{"compound": "α-cristobalite SiO2(101) slab with 4.9 single Si–OH groups per square nanometer of surface", "system": "reaction O-SiH(NMe2)2* + glycol → O-SiH(NMe2)(OCH2CH2OH)* + HNMe2 (co-reactant's ligand exchange; following O-H* + SiH(NMe2)3 → O-SiH(NMe2)2* + HNMe2; the grafted Si is bonded to one O of the surface), 1.63 nm² surface cell", "method": "HSE06-D3(BJ)//r2SCAN+rVV10", "remark": "r2SCAN+rVV10 missed its lab check on barriers", "activation energy from the adsorbed state [eV]": 0.97, "ΔETS (vs. separated reactants) [eV]": -0.05, "back-reaction barrier from the surface-bound products [eV]": 1.29}
{"compound": "Ge(110) surface with all other surface sites capped by H", "system": "reaction SiH2Br2(g) → SiH2Br* + Br* (dissociative adsorption) at two bonded surface atoms (bare Ge and bare Ge), surface cell area 1.36 nm²", "method": "HSE06-D3(BJ)//r2SCAN+rVV10", "remark": "r2SCAN+rVV10 missed its lab check on barriers", "activation energy from the adsorbed state [eV]": 0.25, "energy of the transition state above the separated reactants [eV]": -0.36, "Ea,rev [eV]": 1.75, "max(Ej − Ei) over all states i and later states j of the reaction path [eV]": 0.25}
{"compound": "bare (100)-oriented MgO substrate", "system": "etch step CF3I(g) → CF3 (on 2 Mg and 1 O) + I (on 2 Mg), with the surface's Mg-O parted (CF3I breaking its C-I bond), 1.41 nm² supercell", "method": "RPBE//r2SCAN+rVV10", "remark": "not checked against measurements; a lower path may exist", "activation energy from the adsorbed state [eV]": 2.27, "ΔETS vs. isolated reactants [eV]": 2.53, "Ea,rev [eV]": 3.11, "overall forward barrier (maximum energy rise between any two states in reaction order) [eV]": 2.53}
{"compound": "m-HfO2(-111), clean surface", "system": "ligand transfer O* + WOF4 → O-WOF3* + F*, which hands F to a top Hf atom (originally bonded to 6 O), surface unit cell of 1.31 nm²", "method": "rev-vdW-DF2//r2SCAN+rVV10", "remark": "not checked against measurements; a higher saddle may lie on the way; the saddle covers only part of the step; the saddle may be that of another motion", "activation energy from the adsorbed state [eV]": 0.44, "ΔETS (relative to the separated reactants) [eV]": -2.36, "reverse reaction barrier [eV]": 0.13}
{"compound": "vitreous Ta3N5", "system": "reaction Ta-N + NH3 → Ta-NH2 + H-N of one molecule with one Ta-N bond, one typical site with d(Ta–N) = 2.04 Å, CN(attacked Ta) = 6 N, CN(leaving N) = 4 Ta, ∠Ta–N–Ta = 99°, 112° and 127° to this bond", "method": "r2SCAN+rVV10", "remark": "barely checked against measurements; a learned potential made the glass; other bonds change too; probably about 0.2 eV too low, to judge by coupled cluster on molecules; the search is unsure in glasses with a metal; includes the molecule's move from another atom, where it may react more easily; the attacked bond doesn't fully break", "activation energy relative to the molecule's lowest-energy state next to the bond [eV]": 3.42}
{"compound": "unpassivated Si0.5Ge0.5(100), p(2×2) buckled-dimer reconstruction", "system": "etch step (*Ge)(*GeF)(*Si)SiF → (*Ge)(*Si)SiF2 + *Ge (F moving from its neighbour; once the site has reacted with 1 F2), 1.22 nm² supercell", "method": "RPBE//r2SCAN+rVV10", "remark": "r2SCAN+rVV10 missed its lab check on barriers; one random arrangement of the alloy", "activation energy barrier [eV]": 1.08, "Ea,rev [eV]": 0.87}
{"compound": "GaN (000-1) face covered with adsorbed hydrogen", "system": "reaction SiH2(g) + H* → SiH3* (insertion in a surface bond) at a surface N atom, H coverage of 3/4 monolayer, surface supercell of 1.05 nm²", "method": "RPBE//r2SCAN+rVV10", "remark": "not checked against measurements", "activation energy from the adsorbed state [eV]": 2.74, "Ea,rev [eV]": 3.15}
{"compound": "otherwise H-covered Ge(111)", "system": "reaction I* + H* → HI(g) (recombinative desorption) at two neighbouring top atoms (Ge-I and Sn-H), 1.25 nm² cell", "method": "rev-vdW-DF2//r2SCAN+rVV10", "remark": "r2SCAN+rVV10 missed its lab check on barriers; no saddle was found", "activation energy barrier (Ea) [eV]": 1.84}
{"compound": "(2×1) Si(100) with one fluorine atom chemisorbed on each atom of the surface dimers", "system": "etch step (*Si)2(*SiF)SiF + NF3(g) → (*Si)(*SiF)SiF2 + *Si(NF2) (NF3 breaking the Si-Si back bond), 1.18 nm² supercell", "method": "r2SCAN+rVV10", "remark": "this method missed its lab check on barriers; a lower path may exist; other bonds change too", "activation energy from the adsorbed state [eV]": 0.50, "ΔETS vs. isolated reactants [eV]": 0.22, "Ea,rev [eV]": 2.12, "overall forward barrier (maximum energy rise between any two states in reaction order) [eV]": 0.50}
{"compound": "fluorinated α-Al2O3(0001), θ(F) = 10.2 nm⁻²", "system": "ligand transfer F* + CCl4 → Cl* + CFCl3, which hands Cl to a top Al atom (originally bonded to 2 O and 2 F), surface unit cell of 1.37 nm²", "method": "HSE06-D3(BJ)//r2SCAN+rVV10", "remark": "r2SCAN+rVV10 missed its lab check on barriers; the starting site has a lower form", "activation energy from the adsorbed state [eV]": 0.51, "ΔETS (relative to the separated reactants) [eV]": 0.11, "energy barrier of the back reaction from the adsorbed products [eV]": 0.53, "overall activation barrier including product desorption (maximum energy increase from any state to a subsequent one) [eV]": 0.51}
{"compound": "β-Si3N4(0001) terminated with 6.0 NH2 and 6.0 NH groups per nm²", "system": "reaction Si-N-H* + AlCl3 → Si-N-AlCl2* + HCl (next cycle's ligand exchange; following N-H* + SiCl4 → N-SiCl3* + HCl and then N-SiCl3* + NH3 → N-SiCl2(NH2)* + HCl and then N-SiCl2(NH2)* + NH3 → N-SiCl(NH2)2* + HCl and then N-SiCl(NH2)2* + NH3 → N-Si(NH2)3* + HCl; the grafted Si is bonded to one NH of the surface), 1.50 nm² surface cell", "method": "HSE06-D3(BJ)//r2SCAN+rVV10", "remark": "r2SCAN+rVV10 missed its lab check on barriers", "activation energy from the adsorbed state [eV]": 0.80, "ΔETS (vs. separated reactants) [eV]": -1.76, "back-reaction barrier from the surface-bound products [eV]": 0.07, "overall Ea (max. rise from any state to a later state, incl. desorption) [eV]": 1.11}
{"compound": "bare AlN(10-10) facet", "system": "reaction Ti(NMe2)4 → Ti(NMe2)3* + NMe2* (dissociative adsorption), surface cell area 0.93 nm²", "method": "r2SCAN+rVV10", "remark": "this method missed its lab check on barriers; a lower path may exist; crowded by its periodic images", "activation energy from the adsorbed state [eV]": 1.06, "energy of the transition state above the separated reactants [eV]": -3.64, "Ea,rev [eV]": 1.28}
{"compound": "organosilicate glass (SiCOH) with 25% of its bridges as Si-CH2-Si (Si32C16O48H32 model)", "system": "reaction Si-C + HBr → Si-Br + H-C of one molecule with one Si-C bond, at the bond giving the lowest saddle point located", "method": "r2SCAN on r2SCAN+rVV10 geometries", "remark": "barely checked against measurements; the glass is a bond-switching model; probably about 0.2 eV too low, to judge by coupled cluster on molecules", "activation energy relative to the molecule's lowest-energy state next to the bond [eV]": 1.39}
{"compound": "vitreous Hf2Si2O5N2", "system": "reaction Si-O + NH3 → Si-NH2 + H-O of one molecule with one Si-O bond, for one 1.65 Å bond taken as typical, between an attacked Si with 2 O and 2 N nearest neighbours and a leaving O with 1 Si and 2 Hf at 85° and 133° to the bond", "method": "r2SCAN on r2SCAN+rVV10 geometries", "remark": "barely checked against measurements; a learned potential made the glass; other bonds change too; probably about 0.2 eV too low, to judge by coupled cluster on molecules; the search is unsure in glasses with a metal; the highest of 2 saddles; includes the molecule's move from another atom, where it may react more easily; a higher saddle may lie on the way", "activation energy relative to the molecule's lowest-energy state next to the bond [eV]": 1.99}
{"compound": "(2×1)-reconstructed diamond(100) surface, each dimer carbon bonded to a single H", "system": "etch step (*C)2(*CH)CH + CF3(g) → (*C)2(*CH)C• + CHF3(g) (CF3• taking H), 1.01 nm² supercell", "method": "HSE06-D3(BJ)//r2SCAN+rVV10 with a ωB97M-V cluster correction", "remark": "r2SCAN+rVV10 missed its lab check on barriers; semilocal DFT tends to lower or remove radicals' barriers", "activation energy from the adsorbed state [eV]": 0.41, "ΔETS vs. isolated reactants [eV]": 0.28, "energy barrier for the back reaction from the adsorbed product complex [eV]": 0.61, "overall Ea (max. rise from any state to a later one, incl. desorption) [eV]": 0.41}
{"compound": "clean GaP(110)", "system": "reaction Te (adatom) + P (top layer) → Te (top layer) + P (adatom) (an adatom's exchange into the top layer), 1.25 nm² cell", "method": "RPBE//r2SCAN+rVV10", "remark": "not checked against measurements", "reaction barrier, largest energy increase from a minimum to a saddle [eV]": 0.96, "barrier of the reverse reaction, largest rise from a local minimum to a saddle point [eV]": 0.49}